First-principles data

Task: estimate the DFT (r2SCAN) result for LiEu4B3N6 (space group Im-3m, cubic).
Answer: magnetic moment per atom 2.00 μ_B/atom

Q: What does DFT (r2SCAN) give for Hf5Sn2 (space group Cmcm, orthorhombic)?
A: The compression modulus is 111 GPa.

Task: estimate the DFT (r2SCAN) result for the (20-21) surface of C14 FeBe2 (space group P63/mmc).
Answer: γ_surf 2.91 J/m2

Task: estimate the r²SCAN+rVV10, against HSE06's band edges result for tin replacing silicon (Sn_Si) in Ba3SiS5 (space group Pnma, orthorhombic).
Answer: defect donor level below the conduction band edge 3.30 eV, EA − EV 2.64 eV and deepest defect level measured from the nearest band edge 1.18 eV

Q: What does r²SCAN+rVV10 give for pseudobrookite magnesium dititanate?
A: The magnetic moment per atom is 0.00 μ_B/atom.

Q: What does DFT (r2SCAN) give for EuAg4Ga (space group Cmmm, orthorhombic)?
A: The density ρ is 8.78 g cm⁻³, the formation energy ΔEcp relative to the most competing phases is 23 meV/atom, the cohesive energy is 2.97 eV/atom and the DOS at the Fermi level is 0.49 per eV per atom.

Q: What does r²SCAN+U give for Zn15NiW8O32 (space group P1, triclinic)?
A: The ΔEf is -1.68 eV/atom.

Task: estimate the r²SCAN+rVV10 result for LiSiB (space group F-43m, cubic).
Answer: elastic shear modulus 145 GPa and modulus of elasticity 311 GPa

Q: What does DD-r²SCANH with spin-orbit coupling give for chalcopyrite copper gallium telluride?
A: The calculated bandgap energy is 1.02 eV.
When CuGaTe2 (I-42d) is measured, the band gap is 1.24 eV (chalcopyrite, direct).

Task: estimate the RPBE result for PdCu2Se(111) surface (space group Cmcm, orthorhombic) (remark: perhaps lowered by a distortion).
Answer: γ_surf 0.10 J/m2

Q: What does DFT (r2SCAN) give for Sr24Hf3WO32 (space group P4/mmm, tetragonal)?
A: The calculated bandgap energy is 0.66 eV.

Task: estimate the DFT (r2SCAN) result for MoMn2B4(110) surface (space group Immm, orthorhombic).
Answer: electron work function 4.73 eV

Task: estimate the r²SCAN+rVV10 result for Sc6Se2S (space group P21/c).
Answer: magnetic moment per atom 0.00 μ_B/atom

Task: estimate the DFT (r2SCAN) result for Zr2Ti3Os (space group R-3m, rhombohedral).
Answer: density ρ 7.81 g cm⁻³, formation energy ΔEcp relative to the most competing phases -5 meV/atom, cohesive energy 5.89 eV/atom and DOS at the Fermi level 1.07 per eV per atom

Q: What does r²SCAN+rVV10 give for Cu3AlSe4(112) surface (space group I-42m, tetragonal)?
A: The γ_surf is 0.61 J/m2.

Task: estimate the hybrid DFT (HSE06) result for Cu2ZnSiTeSe3 (space group Cm, monoclinic).
Answer: volume 22.8 Å3/atom

Task: estimate the DFT (r2SCAN) result for Mg2MnNb2O8 (space group C2/c, monoclinic).
Answer: magnetic moment per atom 0.00 μ_B/atom

Q: What does hybrid DFT (HSE06) give for Ag16SnGe7O24 (space group P1)?
A: The volume is 14.9 Å3/atom.

Q: What does r²SCAN+rVV10 give for Y2BiO2 (space group I4/mmm, tetragonal)?
A: The elongation of the equilibrium crystal habit is 1, the flatness of the Wulff polyhedron is 1.05, the area fraction of the dominant facet family in the Wulff shape is 39 %, the area-weighted mean surface energy from the Wulff construction is 1.045 J/m2, the E_form (5 nm NP) is -2.821 eV/atom and the Wulff crystal sphericity is 0.92.

Q: What does DFT (r2SCAN) give for TaNb6In (space group Pm-3)?
A: The density ρ is 9.57 g cm⁻³, the formation energy ΔEcp relative to the most competing phases is -17 meV/atom, the cohesive energy is 6.18 eV/atom and the DOS at the Fermi level is 0.73 per eV per atom.

Task: estimate the G0W0 from r²SCAN, before the exciton result for TlHfF5 (space group P21/c, monoclinic).
Answer: calculated G₀W₀ quasiparticle gap (excitonic effects neglected) 7.76 eV

Task: estimate the HSE06, as a correction to r²SCAN+rVV10 result for Zn4P6ON12(100) surface (space group I-43m, cubic).
Answer: HSE06-calculated ionization energy (IE) 7.28 eV and HSE06 electron affinity of the most stable surface 2.61 eV

Q: What does r²SCAN+rVV10 give for cubic perovskite strontium titanate(110) surface?
A: The γ_surf is 1.45 J/m2.

Task: estimate the DFT (r2SCAN) result for LiPtIn (space group P-6m2).
Answer: ΔEf -0.59 eV/atom